First-principles data

When NH3 adsorbed on fluorinated monoclinic ZrO2(001), with 7.5 bridging F per nm² (coverage 0.93 per nm², intact) is calculated with r2SCAN+rVV10, the shortest N-Zr bond length between adsorbate and surface is 2.37 Å, the N-H(ads)···O hydrogen bond length (shortest, H···O) is 2.20 Å and the largest Δd(N-H) on adsorption is 0.008 Å.